Computed values

When CsRbLiSb (P2₁/m, No. 11) is calculated with LDA (remark: doubtful: it includes the strain energy of another functional's geometry), the formation energy is -0.51 eV/atom.
When NbIr4Al5 (P4/mmm) is calculated with HSE06 (remark: doubtful: it includes the strain energy of another functional's geometry), the formation energy is -1.02 eV/atom.
When CuAuAg₃ (C2/c, No. 15) is calculated with GAM (remark: doubtful: it includes the strain energy of another functional's geometry), the formation energy is 0.07 eV/atom.
When Ta4IrPdNi2Si8 (Cm) is calculated with PBEsol, the formation energy is -0.45 eV/atom.
We ran r2SCAN on Ni6In2N (Fm-3m) and found that its formation energy is -0.11 eV/atom.
When K2LiHgF6 (Fm-3m) is calculated with LDA, the formation energy is -2.53 eV/atom.
We ran LDA on Mg₃Y₂Au₂ (Cmmm, No. 65) and found that its formation energy is -0.51 eV/atom.
When LaZr₂Sn (Cmcm, No. 63) is calculated with PBEsol, the formation energy is -0.46 eV/atom.
When Sc₂RuSn (P4/mmm, No. 123) is calculated with vdW-DF-cx (remark: doubtful: it includes the strain energy of another functional's geometry), the formation energy is -0.64 eV/atom.
We ran r2SCAN on PdGaF₆ (P1̄, No. 2) and found that its formation energy is -2.09 eV/atom.
We ran MACE-MPA-0+D3(BJ) (machine-learned potential) on CaGa₄O₇ (C2/c, No. 15) and found that its formation energy is -2.31 eV/atom.
We ran PBEsol+D3 on K₄Au₄Se₇S (Imm2, No. 44) (remark: doubtful: it includes the strain energy of another functional's geometry) and found that its formation energy is -0.52 eV/atom.
When Sc₆Ga₂N (Fm3̄m, No. 225) is calculated with r2SCAN+rVV10, the formation energy is -0.88 eV/atom.
We ran LDA on Cu2In2Sb (C2/m) (remark: doubtful: it includes the strain energy of another functional's geometry) and found that its formation energy is 0.10 eV/atom.
When Hf₆Sn₂Ge (P6̄2m, No. 189) is calculated with r2SCAN, the formation energy is -0.52 eV/atom.
We ran HSE06 on In2Al4P3Sb3 (P3m1) and found that its formation energy is -0.34 eV/atom.